First-principles data

* orthorhombic CoMnS2 (space group Pna21, No. 33): r2SCAN+rVV10 net spin moment 0.50 μ_B/atom